Formula & Space group & Method & Remark & Highest phonon wavenumber at q = 0 (without LO–TO splitting) [cm-1] \\
\hline
CuAgZnSiSTe₃ & P1 & HSE06 & without LO-TO splitting & 445 \\
CsH₂N & Cm & vdW-DF2 & without LO-TO splitting & 3292 \\